With MACE-MPA-0 (machine-learned potential), we obtain for Ba2BiNbO6 (P4/mmm) a C$_{44}$ of 30.87 GPa.

Calculations on rhombohedral InO$_{3}$Sc (No. 155) with SevenNet-l3i5 (machine-learned potential) yield a C$_{44}$ of 65.44 GPa, a VRH Poisson's ratio of 0.326, a longitudinal acoustic velocity (polycrystalline average) of 6.753 km s⁻¹, a shear sound speed (polycrystalline) of 3.434 km s⁻¹ and a Debye temperature from elastic constants of 492.0 K.

Calculations on rhombohedral Mn$_{2}$O$_{6}$TiZr (No. 146) with SevenNet-0 (machine-learned potential) (remark: not the ground state) yield a C$_{44}$ of 41.70 GPa, a VRH Poisson's ratio of 0.355, a longitudinal acoustic velocity (polycrystalline average) of 6.300 km s⁻¹, a shear sound speed (polycrystalline) of 2.990 km s⁻¹ and a Debye temperature from elastic constants of 438.3 K.

Calculations on rhombohedral Al$_{3}$As$_{4}$Ga$_{5}$P$_{4}$ (No. 160) with MACE-MPA-0 (machine-learned potential) yield a C$_{44}$ of 34.84 GPa, a VRH Poisson's ratio of 0.287, a Vickers hardness (empirical model) of 5.973 GPa, a longitudinal acoustic velocity (polycrystalline average) of 5.757 km s⁻¹, a shear sound speed (polycrystalline) of 3.146 km s⁻¹ and a Debye temperature from elastic constants of 371.9 K.